Computed values

Compound & System & Method & Remark & Diffuseness 1 - p of electron scattering (share of drift momentum lost, 0 if specular) & Added resistivity times thickness per surface of a thick film (averaged over current directions) [μΩ cm nm] & Added resistivity times thickness per surface of a thick film (current along [1-10]) [μΩ cm nm] & Added resistivity times thickness per surface of a thick film (current along [001]) [μΩ cm nm] \\
\hline
fluorite PtAl2(110) roughened by 0.5 monolayer of its own atoms on random lattice sites & mean of 2 samples, 148 Å² surface cell & LAK + Boltzmann transport & the same calculation in r2SCAN missed its lab check on pure metals & 0.737 & 10.73 & 9.51 & 11.95 \\